First-principles data

- Cs₃Mo₂Br₃Cl₆ in R3m, rhombohedral: r2SCAN+U+rVV10 largest atomic moment 2.07 μB, magnetisation 0.00 T, lead of parallel spins over the best other order -30 meV per magnetic atom
- Ti₃VC₂N₂ in R3̄m, rhombohedral: r²SCAN density 5.40 g/cm³, energy above competing phases 20 meV/atom, cohesive energy 6.81 eV/atom, states at Fermi level 0.41 per eV per atom
- MnFeIn₄O₈ in F4̄3m, cubic: r2SCAN+U energy of formation -1.9 eV per atom
- Rb₂AuInI₆ in C2/m, monoclinic: HSE06 calculated least direct gap 1.91 eV